Computed values

clean AlN(10-10), recoil ejection of N from the surface, N atom 0.84 Å below the topmost atom, with 4 N-Al bonds to the surface, 12.51 eV recoil along the outward surface normal, 0.93 nm² cell, 0 K, single trajectory
functional: r2SCAN molecular dynamics
force pulling the N back (at 4.18 fs): 3.38 eV/Å
force pulling the N back (at 8.67 fs): 3.81 eV/Å
force pulling the N back (at 12.77 fs): 5.31 eV/Å
force pulling the N back (at 18.54 fs): 2.99 eV/Å
force pulling the N back (at 25.34 fs): 3.11 eV/Å
force pulling the N back (at 32.28 fs): 2.76 eV/Å